CaAlAsO [P63mc]
functional: PBEsol
orientationally averaged effective hole mass (harmonic average): 0.324 m_e
Hill shear modulus: 42.95 GPa
VRH-averaged elastic modulus E: 107.4 GPa
c11: 141.0 GPa
c12: 49.02 GPa

Hf2PtNiSi2 [R3m]
functional: PBEsol
orientationally averaged effective hole mass (harmonic average): 0.717 m_e
Hill shear modulus: 77.84 GPa
VRH-averaged elastic modulus E: 202.3 GPa
c11: 272.1 GPa
c12: 120.6 GPa

Pt₂TeSCl₄ [P1, #1]
functional: vdW-DF2
orientationally averaged effective hole mass (harmonic average): 1.283 m_e

scandium aluminum nitride (ScAl₅N₆) [P31m, #157]
functional: r2SCAN+D3(BJ)
remark: doubtful
orientationally averaged effective hole mass (harmonic average): 1.215 m_e

BaAg₂SnTe₃Se [P1, #1]
functional: r²SCAN
orientationally averaged effective hole mass (harmonic average): 0.463 m_e

ScSb₃Se₄TeS [Pm, #6]
functional: GLLB-SC
orientationally averaged effective hole mass (harmonic average): 0.277 m_e

francium tin iodide (Fr₂SnI₄) [I4/mmm, #139]
functional: r2SCAN+rVV10
orientationally averaged effective hole mass (harmonic average): 0.150 m_e

SnZnSeTe [P6₃mc, #186]
functional: optB86b-vdW+U
orientationally averaged effective hole mass (harmonic average): 0.199 m_e

potassium magnesium cadmium phosphide (KMg₃CdP₃) [Pmm2, #25]
functional: mBEEF
remark: doubtful
orientationally averaged effective hole mass (harmonic average): 0.724 m_e

SnGe₂SiO₈ [P2/m, #10]
functional: PBEsol
orientationally averaged effective hole mass (harmonic average): 1.413 m_e
Hill shear modulus: 128.2 GPa
VRH-averaged elastic modulus E: 324.6 GPa
highest Γ-point phonon frequency of the simulation cell: 843.7 cm⁻¹
Poisson's ratio from the Hill-averaged bulk and shear moduli: 0.266
longitudinal sound speed in the polycrystalline material: 8.181 km/s

lithium rhodium selenide (LiRhSe₂) [P3̄m1, #164]
functional: LDA
orientationally averaged effective hole mass (harmonic average): 0.894 m_e

Tl2PdHgCl6 [C2/m]
functional: LDA
remark: doubtful
orientationally averaged effective hole mass (harmonic average): 1.728 m_e

aluminum gallium carbide (AlGa₇C₆) [Pm, #6]
functional: PBEsol+D3(BJ)
orientationally averaged effective hole mass (harmonic average): 0.414 m_e

Al4SeS5 [Cm]
functional: r2SCAN+D3(BJ)
orientationally averaged effective hole mass (harmonic average): 0.807 m_e
Hill shear modulus: 22.52 GPa
VRH-averaged elastic modulus E: 57.73 GPa
Al₂S₃–Al₂Se₃ mixing energy (Cmc21 endmembers as reference): 10.89 meV atom⁻¹
Poisson's ratio from the Hill-averaged bulk and shear moduli: 0.282

gold aluminum sulfide (AuAlS₂) [Ibam, #72]
functional: r2SCAN+D3(BJ)
orientationally averaged effective hole mass (harmonic average): 0.298 m_e
Hill shear modulus: 18.60 GPa
VRH-averaged elastic modulus E: 46.73 GPa
Poisson's ratio from the Hill-averaged bulk and shear moduli: 0.256

Y₂VAsO₈ [I4̄m2, #119]
functional: EV93
remark: doubtful
orientationally averaged effective hole mass (harmonic average): 4.218 m_e

Cd₆S₅Se [C222, #21]
functional: HISS
orientationally averaged effective hole mass (harmonic average): 0.376 m_e

ScBi4SbTe9 [Cm]
functional: r2SCAN+D3(BJ)
orientationally averaged effective hole mass (harmonic average): 0.332 m_e

strontium bismuth oxide (Sr₅Bi₂O₂) [P4/mmm, #123]
functional: r²SCAN
orientationally averaged effective hole mass (harmonic average): 0.220 m_e
Hill shear modulus: 26.73 GPa
VRH-averaged elastic modulus E: 67.18 GPa
c11: 73.54 GPa
c12: 47.65 GPa
c13: 21.02 GPa

Cu2ZnSiS3Te [Cm]
functional: PBEsol
remark: doubtful
orientationally averaged effective hole mass (harmonic average): 0.674 m_e

chalcopyrite BeGeN₂
functional: r²SCAN
orientationally averaged effective hole mass (harmonic average): 0.525 m_e

MgCd₂Te₂Se [P1, #1]
functional: r²SCAN
orientationally averaged effective hole mass (harmonic average): 0.342 m_e
MgCd₂Te₃–MgCd₂Se₃ mixing energy (Cc endmembers as reference): 13.3 meV atom⁻¹

HfTiSnSe2S4 [Cm]
functional: rev-vdW-DF2
remark: doubtful: the gap is so narrow that the bands may be inverted
orientationally averaged effective hole mass (harmonic average): 0.449 m_e

Ge₄Se₃Te [P2₁/m, #11]
functional: r²SCAN
orientationally averaged effective hole mass (harmonic average): 0.459 m_e

MgHg2ZnSe4 [I-42m]
functional: AM05
orientationally averaged effective hole mass (harmonic average): 0.135 m_e
Hg₃ZnSe₄–Mg₃ZnSe₄ mixing energy (I4̄2m endmembers as reference): 5.224 meV atom⁻¹

ZnAl₄As₄Se [R3m, #160]
functional: r²SCAN
orientationally averaged effective hole mass (harmonic average): 0.335 m_e

Zr8PdPt7Sn2Ge2Si4 [Cm]
functional: HSE06
orientationally averaged effective hole mass (harmonic average): 0.420 m_e
Zr₄Pt₄SnGeSi₂–Zr₄Pd₄SnGeSi₂ mixing energy (Pm endmembers as reference): 1.864 meV atom⁻¹

1T-HfSe₂ [P3̄m1, #164]
functional: r2SCAN+D3(BJ)
orientationally averaged effective hole mass (harmonic average): 0.326 m_e

rubidium gold copper telluride (Rb₂AuCuTe₂) [C2/m, #12]
functional: MGGAC
orientationally averaged effective hole mass (harmonic average): 0.503 m_e

barium tantalum nitride (Ba₃TaN₃) [Cmcm, #63]
functional: HSE06
orientationally averaged effective hole mass (harmonic average): 1.307 m_e

potassium thorium gold telluride (K₂ThAu₂Te₄) [C2/m, #12]
functional: MS-B86bl
remark: doubtful
orientationally averaged effective hole mass (harmonic average): 0.335 m_e

InGaBP₃ [Cm, #8]
functional: LDA
orientationally averaged effective hole mass (harmonic average): 0.210 m_e